Calculations on a vanadium-for-Ti substitution in ZnTiN2 (Pna2_1) (on 1 of 8 sublattice sites) with r²SCAN yield a ΔE_sub of 1.77 eV.
Calculations on Ba substituting for Cs in CsGdS2 (R-3m) (1 in 7) with r²SCAN (remark: doubtful: it includes the strain energy of another functional's geometry) yield a ΔE_sub of -0.23 eV.
With PET-OMat-S (machine-learned potential), we obtain for a Cl-for-Se substitution (Cl_{Se}) in CdHg3Se4 (I-42m) (on 1 of 16 sublattice sites) a ΔE_sub of -0.82 eV.
With HSE, we obtain for a Fe-for-Mn substitution (Fe_{Mn}) (15-fold site) in Mn5Si3 (P6_3/mcm) (on 1 of 20 sublattice sites) a ΔE_sub of -0.58 eV.
With HSE, we obtain for a Sb-for-Sn substitution (Sb_{Sn}) in Au4Sn3 (I-43d) (on 1 of 12 sublattice sites) a ΔE_sub of 0.28 eV.
Calculations on a Ni-for-In substitution (Ni_{In}) (11-fold site) in Pt2In3 (P-3m1) (on 1 of 18 sublattice sites) with GGA-PBEsol (remark: doubtful) yield a ΔE_sub of 1.40 eV.
Calculations on a Hg-for-Ga substitution (Hg_{Ga}) (site 2 of 2) in VGa3 (I4/mmm) (on 1 of 27 sublattice sites) with HSE yield a ΔE_sub of 1.28 eV.
With LDA, we obtain for a Zn-for-In substitution (Zn_{In}) in InCoF6 (R-3) (on 1 of 4 sublattice sites) a ΔE_sub of 2.09 eV.
With SG4, we obtain for an In-for-Ag substitution (In_{Ag}) (site 3 of 3) in Ag2Cu (C2/m) (on 1 of 24 sublattice sites) (remark: doubtful: it includes the strain energy of another functional's geometry) a ΔE_sub of -0.38 eV.
With GGA-PBEsol, we obtain for Pd substituting for Mn in Mn2AlB2 MAB phase (Cmmm) (1 in 10) a ΔE_sub of 1.63 eV.
Calculations on Fe substituting for Ir (next to 3 Al and 6 Th) in ThIrAl (P31m) (1 in 9) with mBEEF (remark: doubtful: it includes the strain energy of another functional's geometry) yield a ΔE_sub of 2.39 eV.
With r²SCAN+rVV10, we obtain for an Ag-for-Cu substitution (Ag_{Cu}) (site 2 of 3) in γ-CuMoO4 (P-1) (on 1 of 6 sublattice sites) (remark: doubtful: it includes the strain energy of another functional's geometry) a ΔE_sub of 1.97 eV.
Calculations on Br substituting for Te in ScPd5Te (P4/mmm) (1 in 4) with r²SCAN+rVV10+SOC (remark: doubtful: it includes the strain energy of another functional's geometry) yield a ΔE_sub of 1.10 eV.
With r²SCAN+D3(BJ), we obtain for a Sb-for-Se substitution (Sb_{Se}) (site 4 of 4) in 4H-NbSe2 (on 1 of 24 sublattice sites) a ΔE_sub of 2.10 eV.
With N12, we obtain for a Cd-for-Sc substitution (Cd_{Sc}) (site 1 of 4) in Sc4HfTiO10 (Cm) (on 1 of 12 sublattice sites) (remark: doubtful: it includes the strain energy of another functional's geometry) a ΔE_sub of 8.37 eV.
With r²SCAN, we obtain for Hg substituting for Cd (site 1 of 3) in Cd3ZnTe4 (Pm) (1 in 12) a ΔE_sub of 0.77 eV.
Calculations on a Re-for-Si substitution (Re_{Si}) in Ta2Si (I4/mcm) (on 1 of 8 sublattice sites) with r²SCAN yield a ΔE_sub of 2.03 eV.
With r²SCAN+SOC, we obtain for a Zn-for-Ga substitution (Zn_{Ga}) (site 4 of 5) in InGa5P4As2 (Cm) (on 1 of 15 sublattice sites) (remark: doubtful: it includes the strain energy of another functional's geometry) a ΔE_sub of 0.85 eV.
Calculations on a Nb-for-Mo substitution (Nb_{Mo}) in Mo2RhCo (P4/mmm) (on 1 of 16 sublattice sites) with r²SCAN yield a ΔE_sub of -0.45 eV.
With HSE, we obtain for Pd substituting for Pt (4-fold site) in La2IrPt3Si4 (P-4m2) (1 in 12) (remark: doubtful: it includes the strain energy of another functional's geometry) a ΔE_sub of 0.45 eV.
With SOGGA, we obtain for a Zr-for-Ce substitution (Zr_{Ce}) in CeCoGe3 (I4mm) (on 1 of 5 sublattice sites) (remark: doubtful: it includes the strain energy of another functional's geometry) a ΔE_sub of 1.51 eV.
With r²SCAN, we obtain for a Te-for-Pt substitution (Te_{Pt}) in PtCoO2 delafossite (on 1 of 7 sublattice sites) a ΔE_sub of 0.72 eV.
With MACE-MPA-0 (machine-learned potential), we obtain for a N-for-S substitution (N_{S}) in Sc2GeS (R-3m) (on 1 of 7 sublattice sites) a ΔE_sub of 1.23 eV.
Calculations on a Ga-for-B substitution (Ga_{B}) in Sc2Rh5CuB2 (P4/mbm) (on 1 of 8 sublattice sites) with optB88-vdW (remark: doubtful: it includes the strain energy of another functional's geometry) yield a ΔE_sub of 1.19 eV.